DFT results

r²SCAN+rVV10 run on wurtzite Al₀.₇₅Sc₀.₂₅N co-doped with Si on 2.08% of cation sites and C on 2.08% of anion sites, stress-free, one quasi-random Al35Sc12SiCN47 cell (remark: not checked against measurements) finished: lattice parameter a = 3.221 angstrom, unit-cell parameter c = 4.994 angstrom